DFT results

crystal  space group  functional  frequency of the lowest Γ-point optical mode (negative values denote imaginary frequencies) [cm-1]
hexagonal ordered GaTe0.5S0.5  P-6m2, #187  r²SCAN+rVV10  14.04
Cs2TiCl6  Fm-3m  PW91  38.14
tetragonal Mo2Ti3N5  I4/mmm, #139  MACE-MPA-0 (machine-learned potential)  -106.0
trigonal ordered Hg0.5Zn0.5S  P3m1, #156  Stillinger-Weber (force field)  42.71